Calculated properties

Formula	Symmetry	System	Theory	Remark	Isotropic ¹⁷⁷Hf hyperfine coupling a [MHz]	Axial ¹⁷⁷Hf hyperfine coupling b (A∥ = a + 2b) [MHz]
monoclinic hafnium oxide	P21/c, #14	In(Hf)-H(i) associate, charge -1, spin 1/2, about C1 symmetry, nucleus: Hf with 7 O at 2.05 to 2.23 Å, 3.35 Å from the atom with the most spin	DD-PBE0 on HSE06 geometries	hardly checked against measurements for such a metal; this charge is never the stable one; the orbital term is left out, and may be large; the isotropic part lacks core polarization	18.2	-0.92
HZO (HfZrO4)	Pc, #7	Al(Zr)-Sc(Hf) associate, polar orthorhombic phase, Hf and Zr in alternate (001) planes, charge -1, spin 1/2, about C1 symmetry, nucleus: Hf with 7 O at 2.02 to 2.28 Å, 3.22 Å from the atom with the most spin	HSE	this charge is never the stable one; the isotropic part lacks core polarization	-2.34	0.05